Calculated properties

Q: What does harmonic transition-state theory on r2SCAN+rVV10//rev-vdW-DF2 give for the loss of one F atom from adsorbed SiH₃F to the Ir(111) surface, leaving SiH₃* and F* (remark: the same calculation in rev-vdW-DF2 missed its lab check on barriers; it probably has a faster way to split; only an estimate, as no saddle converged; a reactant or product has no intact minimum)?
A: The log10 of the backward rate constant in site⁻¹ s⁻¹ at 300 °C and unit coverages is 13.1.

Q: What does rev-vdW-DF2 give for the reaction Ta((CH3)3CN)(N(CH3)2)3(g) + Si2H6(g) → TaSi2(s) + CH3C(CH2)CH3(g) + 2 CH3NCH2(g) + 2 HCN(g) + 13/2 H2(g) (remark: this method missed its lab check, putting depositions too far uphill)?
A: The electronic energy of reaction is 6.27 eV, the reaction free energy at 200 °C with each gas at 1 bar is -0.99 eV, the reaction free energy at 300 °C with each gas at 1 bar is -2.25 eV and the reaction free energy at 400 °C with each gas at 1 bar is -3.53 eV.